Calculated properties

Crystal  Space group  Functional  Remark  Result
CaKRbH4  I4mm, tetragonal  LDA  -  harmonic mean of the directional hole effective masses 1.302 m_0; Voigt–Reuss–Hill shear modulus 14.59 GPa; E_Hill 36.85 GPa; elastic stiffness c11 53.36 GPa; elastic stiffness c12 9.99 GPa
GaSrPO  P3m1, trigonal  TASK  -  harmonic mean of the directional hole effective masses 0.290 m_0
B2NP  P3m1, trigonal  GFN1-xTB (tight binding)  -  harmonic mean of the directional hole effective masses 0.366 m_0; Voigt–Reuss–Hill shear modulus 174.3 GPa; E_Hill 412.7 GPa; elastic stiffness c11 435.2 GPa; elastic stiffness c12 85.18 GPa
MgBe3S2Se2  R3m, rhombohedral  LAK  -  harmonic mean of the directional hole effective masses 0.636 m_0
InTlFrCl3  Cmmm, orthorhombic  r²SCAN  -  harmonic mean of the directional hole effective masses 0.724 m_0; ω_max(Γ) of the simulation cell 153.9 cm-1
CaTlCsBrI3  Imm2, orthorhombic  r²SCAN  doubtful  harmonic mean of the directional hole effective masses 2.865 m_0
Al3BP3As  Pmm2, orthorhombic  MGGAC  doubtful  harmonic mean of the directional hole effective masses 0.376 m_0
Zn2Cd3Te5  R3m, rhombohedral  r²SCAN  -  harmonic mean of the directional hole effective masses 0.242 m_0